First-principles data

compound & space group & method & remark & formation energy per atom [eV atom⁻¹] \\
\hline
Ba2FeF6 & I4/mmm, no. 139 & mBEEF & doubtful: it includes the strain energy of another functional's geometry & -3.57 \\